Computed values

We ran DFT (PBEsol) on Hf$_4$PdAg in Cmmm and found that its near-Fermi-level density of states (DOS, window half-width ≈ 0.2 eV) is 0.513 states/eV per atom.
We ran HISS on In$_5$N$_2$AsSb$_2$ in Cm and found that its near-Fermi-level density of states (DOS, window half-width ≈ 0.2 eV) is 0.081 states/eV per atom.
We ran HSE12 on W$_2$Ru in P4/mmm (lattice parameters set to Ta$_2$Ru values) and found that its near-Fermi-level density of states (DOS, window half-width ≈ 0.2 eV) is 0.797 states/eV per atom.
We ran optB86b-vdW on TiAu4Zn3 in P4/mmm and found that its near-Fermi-level density of states (DOS, window half-width ≈ 0.2 eV) is 0.519 states/eV per atom.
We ran HSE06 hybrid DFT on TiCr5 in C2/m (-2.4% biaxial strain in the (010) plane, other dimensions held) and found that its near-Fermi-level density of states (DOS, window half-width ≈ 0.2 eV) is 0.440 states/eV per atom, its strain-induced change in total energy is 23.92 meV atom⁻¹ and its half-trace of the in-plane stress tensor (compression negative) is -14.67 GPa.
When Cu$_2$In in C2/c (ε$_{biax}$ = +1.2% in the (010) plane) is calculated with MS-B86bl, the near-Fermi-level density of states (DOS, window half-width ≈ 0.2 eV) is 0.277 states/eV per atom.
We ran DFT (PBEsol) on HfW$_2$C$_2$ in Immm (lattice parameters set to TiW$_2$C$_2$ values) and found that its near-Fermi-level density of states (DOS, window half-width ≈ 0.2 eV) is 0.370 states/eV per atom.
We ran DFT (PBEsol) on LaZnSn$_2$ in P4/nmm (lattice parameters set to YZnSn$_2$ values) and found that its near-Fermi-level density of states (DOS, window half-width ≈ 0.2 eV) is 0.401 states/eV per atom.